Calculated properties

the gas-phase dissociation Ru(EtCp)Me(CO)2 → RuMe(CO)2 + EtCp by PBE0-D3(BJ)//ωB97X-D3(BJ) (remark: not checked against measurements) -> bond dissociation energy at 0 K 4.10 eV